| Compound | Space group | Case | Method | Remark | Kinematic threshold energy E$_{th}$ of incident Xe ions for any lasting lattice damage [eV] | Minimum incident electron energy to transfer the threshold displacement energy (any surviving defect) [keV] |
|---|---|---|---|---|---|---|
| BN | F$\bar{4}$3m, no. 216 | PKA on the B sublattice, PKA bonded to 4 N, 184-atom supercell, T = 0 K, recoil about 3° off [110] and 38° from the direction to a bonded neighbor, impact parameter 0.1 Å with the B atom 2.5 Å ahead | r²SCAN molecular dynamics | not checked against measurements; the damage lies in a narrow window, as a stronger kick left none; from the kinematics of one head-on collision with a free atom | 92.5 | 115 |